r²SCAN run on Al4CuCo (space group P4/mmm), cell parameters taken from IrCuAl4 finished: density of states within about 0.2 eV of the Fermi level = 0.478 states/eV per atom
revTPSS run on WTiN (space group P3m1), under uniaxial strain of -1.5% in the [0001] direction finished: density of states within about 0.2 eV of the Fermi level = 0.387 states/eV per atom, mean Fermi velocity = 5.411 10⁵ m/s
r²SCAN run on Ni2Si (space group I4/mmm), cell parameters taken from Pt2Si finished: density of states within about 0.2 eV of the Fermi level = 0.613 states/eV per atom, mean Fermi velocity = 4.931 10⁵ m/s, largest spin moment on one atom = 0.000 μB
MS2 run on β-Sn (space group I41/amd) finished: density of states within about 0.2 eV of the Fermi level = 0.492 states/eV per atom, mean Fermi velocity = 12.57 10⁵ m/s
r²SCAN+SOC run on rutile-type IrO2 finished: density of states within about 0.2 eV of the Fermi level = 0.453 states/eV per atom
GGA-PBE run on CdLi2Sb (space group Fm-3m) (remark: doubtful) finished: density of states within about 0.2 eV of the Fermi level = 0.261 states/eV per atom, mean Fermi velocity = 9.919 10⁵ m/s
r²SCAN run on ordered VAl0.5Ga0.5O3 (space group R3) finished: density of states within about 0.2 eV of the Fermi level = 0.140 states/eV per atom, spin polarisation near the Fermi level = 100 %, largest spin moment on one atom = 1.843 μB
GGA-PBE run on CoCuGeSi (space group Pm), -1.6% uniaxial strain along [010] finished: density of states within about 0.2 eV of the Fermi level = 0.357 states/eV per atom, energy relative to the unstrained cell = 0.802 meV/atom, uniaxial stress, positive in tension = -0.806 GPa